Calculated properties

With ωB97M-V/SMD//B3LYP-D4, we obtain for the second transition state in the aqueous cleavage of the Si-O bond of Si(CH3)3-OSiH3 (a cluster model of a low-k organosilicate) by NH2O⁻ (3 further explicit waters, etchant at 1 mol/L, associative path; at this point: Si-O breaks) a Si-O WBO (bond to leaving group) of 0.20, a partial charge on the central Si from IAO population analysis of 1.52 e and an intrinsic atomic orbital (IAO) charge of the departing oxygen of -1.05 e.
Calculations on the 2nd intermediate of Si-O scission in SiO₂ wet etching (etchant NH₃, water solvent, cluster model Si(OSiH₃)(OH)₂-OSiH₃) (3 further explicit waters, etchant at 1 mol/L, associative path; at this point: adduct) with ωB97M-V/SMD//B3LYP-D4 yield a Si-O WBO (bond to leaving group) of 0.57, a partial charge on the central Si from IAO population analysis of 1.80 e, an intrinsic atomic orbital (IAO) charge of the departing oxygen of -1.03 e and a Wiberg bond index (WBI) for the new Si-N bond of 0.43.
With ωB97M-V/SMD//B3LYP-D4, we obtain for the second transition state in the aqueous cleavage of the Si-O bond of Si(CH3)(OH)2-OSi(OH)3 (a cluster model of a low-k organosilicate) by acid hydrolysis with H3O⁺ (3 further explicit waters, etchant at 1 mol/L, associative path; at this point: Si-O breaks and H transfer) a Si-O WBO (bond to leaving group) of 0.24, a partial charge on the central Si from IAO population analysis of 1.80 e and an intrinsic atomic orbital (IAO) charge of the departing oxygen of -0.86 e.
With ωB97M-V/SMD//B3LYP-D4, we obtain for the intermediate in the aqueous cleavage of the Si-O bond of Si(OH)3-OGe(OH)3 (a cluster model of SiGe's oxide) by OH⁻ (3 further explicit waters, etchant at 1 mol/L, associative path; at this point: adduct) a Si-O WBO (bond to leaving group) of 0.50, a partial charge on the central Si from IAO population analysis of 1.86 e and an intrinsic atomic orbital (IAO) charge of the departing oxygen of -0.96 e.
With ωB97M-V/SMD//B3LYP-D4, we obtain for the first transition state in the aqueous cleavage of the Si-O bond of Si(OH)2-O in the ring Si(OH)2O(SiH2O)3 (a cluster model of SiO2) by acid hydrolysis with H3O⁺ (3 further explicit waters, etchant at 1 mol/L, associative path; at this point: Si-O forms) a Si-O WBO (bond to leaving group) of 0.65, a partial charge on the central Si from IAO population analysis of 1.91 e, an intrinsic atomic orbital (IAO) charge of the departing oxygen of -1.02 e and a bond order (Wiberg) of the nascent Si–O bond of 0.21.
With ωB97M-V/SMD//B3LYP-D4, we obtain for the first intermediate in the aqueous cleavage of the Si-O bond of Si(OSi(OH)3)(OH)2-OSi(OH)3 (a cluster model of SiO2) by HF (3 further explicit waters, etchant at 1 mol/L, associative path; at this point: adduct) a Si-O WBO (bond to leaving group) of 0.54, a partial charge on the central Si from IAO population analysis of 1.92 e, an intrinsic atomic orbital (IAO) charge of the departing oxygen of -1.04 e and a Wiberg bond index (WBI) for the new Si-F bond of 0.49.
Calculations on the second transition state in the aqueous cleavage of the Si-O bond of SiH2(OH)-OSiH3 (a cluster model of hydrogen silsesquioxane) by HF with H3O⁺ (3 further explicit waters, etchant at 1 mol/L, its parts already together, associative path; at this point: H transfer) with ωB97M-V/SMD//B3LYP-D4 yield a Si-O WBO (bond to leaving group) of 0.49, a partial charge on the central Si from IAO population analysis of 1.41 e and an intrinsic atomic orbital (IAO) charge of the departing oxygen of -0.99 e.
Calculations on the intermediate in the aqueous cleavage of the Si-O bond of Si(NHSiH3)2(OH)-OSiH3 (a cluster model of silicon oxynitride) by OH⁻ (3 further explicit waters, etchant at 1 mol/L, associative path; at this point: adduct) with ωB97M-V/SMD//B3LYP-D4 yield a Si-O WBO (bond to leaving group) of 0.49, a partial charge on the central Si from IAO population analysis of 1.76 e and an intrinsic atomic orbital (IAO) charge of the departing oxygen of -1.02 e.